Simulation summary

With r²SCAN, we obtain for a (110) slab of LaYN₂ in Pna2₁ a specific surface energy of 1.01 J m-2.

Calculations on PbMgMo3O12 in P21/c with r²SCAN yield a modulus of rigidity of 20 GPa and an elastic modulus of 46 GPa.

Calculations on RbNaCdTe₂ in Cmc2₁ with r²SCAN+rVV10 yield a magnetic moment of 0.00 μB per atom.

Calculations on Hg₂Ga₂S₅ in C2 with r²SCAN yield a ΔH_f of -0.56 eV/atom.

With r²SCAN, we obtain for a (112) slab of YbNiRhAs₂ in P4/nmm (no spin) a specific surface energy of 0.98 J m-2.

Calculations on a (001) slab of MgRuRhIrGeSi in Pnma with r²SCAN yield an E_ad of H using r²SCAN of -0.65 eV, a r²SCAN adsorption energy of OH of -0.28 eV and an atomic hydrogen adsorption energy minus OH adsorption energy from the r²SCAN meta-GGA of -0.37 eV.

Calculations on BSCl in P321 with HSE06 yield a computed smallest direct band-gap energy E_g,dir of 3.89 eV.

Calculations on ZnInSnN3 in C222 with the study of doping limits (r²SCAN+rVV10, against HSE06's band edges) yield an E_F − E_V at the p-type doping limit of 1.36 eV and a depth of the n-type pinning level below the bottom of the conduction band of -0.96 eV.

With r²SCAN+rVV10, we obtain for GaAlGe₂Se₂ in R3m a bulk elastic modulus of 38 GPa.

Calculations on Nb₅Re₃ in Im3̄m with r²SCAN yield a ΔH_f of -0.31 eV/atom.

With r²SCAN, we obtain for FePt2Hg in P4/mmm a modulus of rigidity of 42 GPa and an elastic modulus of 115 GPa.

Calculations on Ru₂Al₂Ge in I4/mmm with r²SCAN yield a ρ_calc of 7.98 g/cm3, a decomposition energy (negative if stable) of 113 meV per atom, an atomisation energy per atom of 5.24 eV/atom and an electronic density of states at the Fermi level N(E_F) of 0.11 per eV per atom.

With r²SCAN, we obtain for HfTiO₄ in I4₁/amd a ρ_calc of 6.62 g/cm3, a decomposition energy (negative if stable) of 108 meV per atom and an atomisation energy per atom of 7.19 eV/atom. When HfTiO4 (Pbcn) is measured, the density is 7.21 g/cm³.

With r²SCAN, we obtain for NiPt₂InTe₂ in P6₃/mmc (remark: the magnetic order is undecided) a magnetic moment of 0.08 μB per atom.

With r²SCAN, we obtain for Ca4HfN4 in P-1 a magnetic moment of 0.00 μB per atom.

With a learned potential (on structures that it relaxed and DFT didn't), we obtain for TlVO₃ in P2₁/m (ion: O, by: vacancy, directions: 1) an E_m(V_O) along the lowest-barrier path (MLIP) of 0.11 eV.

Calculations on K₂Zn₁₃Te₁₄ in P4₂/nmc with r²SCAN+rVV10 yield a ΔH_f of -0.59 eV/atom.

Calculations on a (101̄0) slab of V₄SiC₃ in P6₃/mmc with r²SCAN (remark: on (10−10), O next to V, H to C and V) yield an activation barrier E_a for H₂O(ads) dissociation calculated with the r2SCAN functional of 0.74 eV, an E_a(H₂O(g) dissociative adsorption, r2SCAN) of 0.00 eV and an energy of the H₂O dissociation transition state with the r2SCAN functional of 0 eV.

With r²SCANh, we obtain for MgHf₂₂MoO₂₄N₁₆ in Pmm2 a ΔH_f of -2.85 eV/atom.

With r²SCAN+rVV10, we obtain for LiCuTe in F4̄3m a bulk elastic modulus of 61 GPa.

With the study of adsorption in HSE06 (starting from r²SCAN's structures), we obtain for a (131) slab of SrCa₃Cd₂O₆ in C2/m (remark: at this coverage) a HSE06 ΔE_ads(H) of 0.22 eV.

With r²SCAN, we obtain for TaNbS₃ in Cmc2₁ a magnetic moment of 0.00 μB per atom.

With GGA-PBEsol, we obtain for wadeite-type K₂HfSi₃O₉ a computed smallest direct band-gap energy E_g,dir of 5.00 eV.

With r²SCAN, we obtain for Mg₆Ti₉N₁₆ in R3̄m a volume of 10.0 Å3/atom.